compound & system & method & remark & activation barrier from the adsorbed reactant [eV] & reverse activation barrier from the separately adsorbed products [eV] \\
\hline
the reaction N2* → 2 N* on Si-terminated tetragonal MoSi2(112) precovered with 16.9 Si per nm² & 1.24 nm² cell & r²SCAN+rVV10//rev-vdW-DF2 & the same calculation in rev-vdW-DF2 missed its lab check on clean surfaces' barriers; the surface itself rearranges; the layer rearranges into a lower form than its reference; the layer has a lower arrangement that the search missed; counts from the reactant's rearranged layer & 0.56 & 2.13 \\